Simulation summary

monoclinic Ce2Mo2C3 [C2/m, monoclinic]
functional: r2SCAN
formation energy: -0.36 eV per atom